First-principles data

With r2SCAN, we obtain for Sr$_{2}$MgZn$_{4}$Si$_{3}$ (strontium magnesium zinc silicide) in P$\bar{4}$m2, #115 a bare plasma frequency ω$_{pl}$ of 3.66 eV, a r.m.s. Fermi speed of 6.63 ×10⁵ m/s, a ρ$_{0λ}$ product of 26.5 ×10⁻¹⁶ Ω m², a minimum plasma frequency of 1.41 eV, a maximum Drude plasma frequency of 4.37 eV and an electrical resistivity times electron mean free path (ρ·λ) for transport along the best axis of 18.9 ×10⁻¹⁶ Ω m².

Calculations on EuCo$_{2}$As$_{2}$O$_{8}$ in R$\bar{3}$, #148 with r2SCAN+U yield a bare plasma frequency ω$_{pl}$ of 0.45 eV, a r.m.s. Fermi speed of 1.36 ×10⁵ m/s, a ρ$_{0λ}$ product of 662 ×10⁻¹⁶ Ω m², a minimum plasma frequency of 0.41 eV, a maximum Drude plasma frequency of 0.48 eV and an electrical resistivity times electron mean free path (ρ·λ) for transport along the best axis of 573 ×10⁻¹⁶ Ω m².

With r2SCAN, we obtain for Ti4SnC2Te in P-6m2 a bare plasma frequency ω$_{pl}$ of 3.63 eV, a r.m.s. Fermi speed of 4.00 ×10⁵ m/s, a ρ$_{0λ}$ product of 15.9 ×10⁻¹⁶ Ω m², a minimum plasma frequency of 2.07 eV, a maximum Drude plasma frequency of 4.20 eV and an electrical resistivity times electron mean free path (ρ·λ) for transport along the best axis of 11.9 ×10⁻¹⁶ Ω m².

With r2SCAN, we obtain for intermetallic CaPd$_{4}$Ag in F$\bar{4}$3m, #216 a bare plasma frequency ω$_{pl}$ of 4.59 eV, a r.m.s. Fermi speed of 4.80 ×10⁵ m/s and a ρ$_{0λ}$ product of 12.1 ×10⁻¹⁶ Ω m².

Calculations on Sr2NiRhGa4 in Amm2 with r2SCAN yield a bare plasma frequency ω$_{pl}$ of 4.08 eV, a r.m.s. Fermi speed of 5.39 ×10⁵ m/s, a ρ$_{0λ}$ product of 16.9 ×10⁻¹⁶ Ω m², a minimum plasma frequency of 3.15 eV, a maximum Drude plasma frequency of 4.89 eV and an electrical resistivity times electron mean free path (ρ·λ) for transport along the best axis of 12.1 ×10⁻¹⁶ Ω m².

Calculations on TaRuSi (tantalum ruthenium silicide) in Pnma, #62 with r2SCAN yield a bare plasma frequency ω$_{pl}$ of 3.14 eV, a r.m.s. Fermi speed of 2.92 ×10⁵ m/s, a ρ$_{0λ}$ product of 16.0 ×10⁻¹⁶ Ω m², a minimum plasma frequency of 2.51 eV, a maximum Drude plasma frequency of 3.80 eV and an electrical resistivity times electron mean free path (ρ·λ) for transport along the best axis of 12.1 ×10⁻¹⁶ Ω m².

With r2SCAN, we obtain for intermetallic YMg$_{2}$In in F$\bar{4}$3m, #216 a bare plasma frequency ω$_{pl}$ of 3.39 eV, a r.m.s. Fermi speed of 6.32 ×10⁵ m/s and a ρ$_{0λ}$ product of 28.0 ×10⁻¹⁶ Ω m².

Calculations on Ba$_{3}$Zn$_{3}$Ge$_{2}$ (barium zinc germanide) in Cmcm, #63 with r2SCAN yield a bare plasma frequency ω$_{pl}$ of 1.76 eV, a r.m.s. Fermi speed of 2.69 ×10⁵ m/s, a ρ$_{0λ}$ product of 46.2 ×10⁻¹⁶ Ω m², a minimum plasma frequency of 1.30 eV, a maximum Drude plasma frequency of 2.09 eV and an electrical resistivity times electron mean free path (ρ·λ) for transport along the best axis of 33.3 ×10⁻¹⁶ Ω m².

With r2SCAN, we obtain for intermetallic Ca$_{2}$Ir$_{3}$Ga$_{5}$ in Ibam, #72 a bare plasma frequency ω$_{pl}$ of 2.50 eV, a r.m.s. Fermi speed of 2.96 ×10⁵ m/s, a ρ$_{0λ}$ product of 25.8 ×10⁻¹⁶ Ω m², a minimum plasma frequency of 2.32 eV, a maximum Drude plasma frequency of 2.75 eV and an electrical resistivity times electron mean free path (ρ·λ) for transport along the best axis of 21.1 ×10⁻¹⁶ Ω m².

Calculations on intermetallic Ti$_{4}$PdAg in P4/mmm, #123 with r2SCAN yield a bare plasma frequency ω$_{pl}$ of 3.36 eV, a r.m.s. Fermi speed of 3.96 ×10⁵ m/s, a ρ$_{0λ}$ product of 18.1 ×10⁻¹⁶ Ω m², a minimum plasma frequency of 3.25 eV, a maximum Drude plasma frequency of 3.57 eV and an electrical resistivity times electron mean free path (ρ·λ) for transport along the best axis of 14.9 ×10⁻¹⁶ Ω m².

Calculations on Y2PdGa7 in P4mm with r2SCAN yield a bare plasma frequency ω$_{pl}$ of 3.24 eV, a r.m.s. Fermi speed of 5.72 ×10⁵ m/s, a ρ$_{0λ}$ product of 29.7 ×10⁻¹⁶ Ω m², a minimum plasma frequency of 1.97 eV, a maximum Drude plasma frequency of 3.72 eV and an electrical resistivity times electron mean free path (ρ·λ) for transport along the best axis of 23.5 ×10⁻¹⁶ Ω m².

With r2SCAN, we obtain for intermetallic Pd$_{2}$GaAl$_{4}$ in R$\bar{3}$m, #166 a bare plasma frequency ω$_{pl}$ of 6.97 eV, a r.m.s. Fermi speed of 9.90 ×10⁵ m/s, a ρ$_{0λ}$ product of 10.4 ×10⁻¹⁶ Ω m², a minimum plasma frequency of 5.36 eV, a maximum Drude plasma frequency of 7.65 eV and an electrical resistivity times electron mean free path (ρ·λ) for transport along the best axis of 8.85 ×10⁻¹⁶ Ω m².